Computed values

r2SCAN+U predicts that CuMn2Ti3(PO4)6 [P1] has a NN P–O separation of 1.48 Å, a NN Ti–O separation of 1.85 Å, a NN Cu–O separation of 1.90 Å and a NN Mn–O separation of 2.11 Å. DFT (r2SCAN) predicts that AgLa2NRu [No. 123] has an interband ε_2 at 0.5 eV of 48, an interband ε_2 at 0.75 eV of 26, an interband ε_2 at 1 eV of 24, an interband ε_2 at 1.25 eV of 24, an interband ε_2 at 1.5 eV of 20 and an interband ε_2 at 2 eV of 19. r2SCAN+rVV10 predicts that Cs2TiSe4 [C2/m] has a conduction-band effective mass 6° off the bc-plane normal of 3.0 mₑ, a conduction-band effective mass at 6° from the c axis of 8.0 mₑ and an electron effective mass along b of 13 mₑ. r2SCAN+U predicts that I6KNa2Pu [No. 146] has a spontaneous magnetization of 0.14 T. r2SCAN+rVV10 gives TlSe-type In0.5Ga0.5Se [No. 140] a Pugh's ratio B/G of 1.46, a longitudinal elastic wave velocity (v_l) of 3.55 km s⁻¹, a shear sound velocity of 2.12 km s⁻¹, an average sound velocity of 2.35 km s⁻¹, a characteristic Debye temperature Θ of 239 K and a κ_L,min of 0.51 W/mK. r2SCAN+U+rVV10 predicts that Cl2CrI [No. 12] has a conduction-band effective mass along a of 4.6 mₑ and an electron effective mass along b of 12 mₑ. DFT (r2SCAN) predicts that Cu7Mg6 [No. 166] has a CIELAB lightness L* of 91, a CIE a* of -2, a colour coordinate b* of 6 and a C*_ab of 6. DFT (r2SCAN) predicts that Ga5Mg2 [No. 12] has a volume of 18.1 Å³ per atom. DFT (r2SCAN) predicts that Hf2RhAl3 [R-3m] has a g(E_F) of 0.63 per eV per atom. DFT (r2SCAN) gives La2Ni2Pd [No. 127] a real part ε_1 of the complex permittivity for 633 nm light of -1.4 and an imaginary relative permittivity (2nk) at 633 nm of 21. DFT (r2SCAN) gives Mg3Rh2Y2 [No. 12] a g(E_F) of 0.54 per eV per atom. r2SCAN+rVV10 predicts that Sn3IrS8 [C2/m] has a product of resistivity and electron mean free path along the least favourable axis of 81.3 ×10⁻¹⁶ Ω m². DFT (r2SCAN) predicts that PdPt2Ti2 [No. 127] has a CIELAB lightness L* of 77, a CIE a* of 0.00, a colour coordinate b* of 3 and a C*_ab of 3. DFT (r2SCAN) gives N2PRb [No. 15] an EFG tensor eigenvalue V_zz for Rb of 4.30 ×10²¹ V/m², an EFG asymmetry parameter η at the Rb site of 0.35, a Rb quadrupolar coupling constant C_Q (absolute value) of 13.9 MHz, a max. NQR freq. (Rb) of 7.09 MHz, an EFG tensor eigenvalue V_zz for P of -1.16 ×10²¹ V/m² and an EFG asymmetry parameter η at the P site of 0.41. DFT (r2SCAN) predicts that Sr2Pd6SnB [R-3m] has a real part ε_1 of the complex permittivity for 633 nm light of -0.01 and an imaginary relative permittivity (2nk) at 633 nm of 17. r2SCAN + SOC gives Fe9V2Zr [No. 166] a magnetocrystalline anisotropy constant of -0.30 MJ/m³, a magnetocrystalline energy of -0.027 meV per magnetic atom and a spin-only magnetisation of 1.17 T. DFT (r2SCAN) predicts that Cr2NiB2 [P4/mbm] has a Ni quadrupolar coupling constant C_Q (absolute value) of 8.52 MHz, a max. NQR freq. (Ni) of 4.26 MHz, an EFG tensor eigenvalue V_zz for B of 0.22 ×10²¹ V/m², an EFG asymmetry parameter η at the B site of 0.24, a B quadrupolar coupling constant C_Q (absolute value) of 0.216 MHz and a max. NQR freq. (B) of 0.109 MHz. hybrid DFT (HSE06) gives CaCl9Cs3Ge2 [No. 164] a theoretical minimum direct band gap of 3.31 eV and a theoretical band gap including spin-orbit coupling of 3.26 eV. DFT (r2SCAN) gives Ga2PtZr2 [No. 127] a theoretical band gap including spin-orbit coupling of 0.00 eV. r2SCAN+rVV10 predicts that ZrBr2Cl2 [P2/c] has a conduction-band effective mass at 3° from the c axis of 2.5 mₑ, a conduction-band effective mass 3° off the bc-plane normal of 6.4 mₑ and an electron effective mass along b of 6.5 mₑ. DFT (r2SCAN) gives IrRuSi2Sr2 [No. 115] a Ru quadrupolar coupling constant C_Q (absolute value) of 64.7 MHz, a max. NQR freq. (Ru) of 19.4 MHz, an EFG tensor eigenvalue V_zz for Si of 1.55 ×10²¹ V/m² and an EFG asymmetry parameter η at the Si site of 0.37. DFT (r2SCAN) gives CaIrBN [P4/nmm] a bulk modulus B_0 of 167 GPa. DFT (r2SCAN) predicts that RhTaTiV [No. 99] has a real part ε_1 of the complex permittivity for 633 nm light of -0.66 and an imaginary relative permittivity (2nk) at 633 nm of 24. DFT (r2SCAN) predicts that Ni2ScSn3 [No. 139] has a bare intraband plasma frequency ħω_p of 4.21 eV, a smallest principal Drude plasma energy ħω_p of 3.08 eV, a lowest bulk plasmon energy of 14.42 eV, a −Re(ε)/Im(ε) at a wavelength of 633 nm of 0.11, an opaque-surface solar absorptance α_sol of 42 % and a T_vis of a 10 nm film of 25 %.